Calculated properties

P_O in quartz (silica) [P3_221] (total magnetization (μB): 1 for q = +4, 0 for q = +3, metastable minimum for q = +4) was studied in HISS (remark: it has rearranged away from the named sites; one charge is never the lowest (negative U); an unsure charge correction), where its mass-weighted structural difference ΔQ = (Σ mi ΔR_i²)^½ between charge states +4 and +3 equals 14.11 amu^½ Å and its peak atomic displacement for the +4/+3 charge-state pair equals 1.21 Å. Within HSE06, Br on O's site in monoclinic HfO2 [P21/c] (on the O site with 3 Hf neighbours at a mean 2.08 Å, net spin 0 μB at charge +1 and 1 μB at charge 0) is found to have a mass-weighted structural difference ΔQ = (Σ mi ΔR_i²)^½ between charge states +1 and 0 of 2.29 amu^½ Å and a peak atomic displacement for the +1/0 charge-state pair of 0.17 Å. A v_Si-v_Si pair in diamond cubic silicon [Fd-3m] (total magnetic moment 0 μB for q = 0 and 1 μB for q = -1) was studied in HISS (remark: may be a broken-symmetry spin state; the spin is unsure), where its mass-weighted structural difference ΔQ = (Σ mi ΔR_i²)^½ between charge states 0 and -1 equals 3.56 amu^½ Å and its peak atomic displacement for the 0/-1 charge-state pair equals 0.28 Å. Within r²SCAN, Ta_i in 4H-silicon carbide [P6_3mc] (total magnetic moment 1 μB for q = +2 and 0 μB for q = +1) is found to have a mass-weighted structural difference ΔQ = (Σ mi ΔR_i²)^½ between charge states +2 and +1 of 1.21 amu^½ Å and a peak atomic displacement for the +2/+1 charge-state pair of 0.08 Å. A v_N-v_Si pair in β-silicon nitride [P6_3/m] (N site in a shell of 3 Si, mean radius 1.73 Å, charge states +2 and +1 with net moments of 3 μB and 2 μB respectively) was studied in r²SCAN (remark: the same atoms are lower as another defect; the spin is unsure; one charge would lose its carrier to a band), where its mass-weighted structural difference ΔQ = (Σ mi ΔR_i²)^½ between charge states +2 and +1 equals 1.14 amu^½ Å and its peak atomic displacement for the +2/+1 charge-state pair equals 0.16 Å. Within HSE06, Os_Ga in wurtzite gallium nitride (total magnetic moment 0 μB for q = +1 and 1 μB for q = 0) is found to have a mass-weighted structural difference ΔQ = (Σ mi ΔR_i²)^½ between charge states +1 and 0 of 2.56 amu^½ Å and a peak atomic displacement for the +1/0 charge-state pair of 0.18 Å.